Calculated properties

compound; system; functional; remark; bond distance R(Ti–Cl) [angstrom]; d_min(Ti_ads–Ru_surf) [angstrom]; largest Ti(adsorbate)–Ru(surface) bond distance [angstrom]; Δz above the uppermost heavy atom of the adsorbate-free surface [angstrom]
clean (0001) surface of ruthenium; "Ti atom (in ClTi; bonded to Cl, and to 3 Ru of the surface) of the adsorbed product of the step TiCl2* → TiCl* + Cl* (earlier: TiCl4 dissociates at its bond to Cl, then the fragment gives Cl to the face), θ = 0.99 nm⁻²"; r2SCAN+rVV10; the product may have lower forms; 2.24; 2.37; 2.54; 1.9